CaW2B6 [Immm], neutral N interstitial, 27-atom cell, from the pure elements
functional: r²SCAN+rVV10
remark: doubtful: it includes the strain energy of another functional's geometry
formation energy: 1.06 eV

TaWMo2N4 [C2], neutral Ta-on-Mo antisite (site 2 of 2), 24-atom cell, from the pure elements
functional: mBEEF
remark: doubtful: it includes the strain energy of another functional's geometry
formation energy: -1.87 eV

YGa6AlN8 [#111], neutral vacancy on the N sublattice (V_{N}) (next to 3 Ga and 1 Y), 32-atom cell, chemical potentials of the pure elements
functional: optPBE-vdW
remark: doubtful: it includes the strain energy of another functional's geometry
formation energy: 2.62 eV

In4Ga2PAs5 [#25], neutral vacancy on the As sublattice (V_{As}) (site 2 of 5), 24-atom cell, chemical potentials of the pure elements
functional: r²SCAN+rVV10
formation energy: 2.85 eV